Computed values

a-Al2O3 with a surface OH coverage of 7.2 per nm², reaction Mo(CO)6 → Mo(CO)5* + CO at a full inhibitor layer of benzenethiol (bound by PhSH + OH* → C6H5S* + H2O; 2.7 per nm²), less one molecule per cell,, 1.11 nm² supercell / r2SCAN+rVV10 (remark: one patch of a glass that a learned potential made; the slab has a lower form) / reacting Mo-O distance at the transition state 2.86 Å / reacting Mo-C distance at the transition state 2.85 Å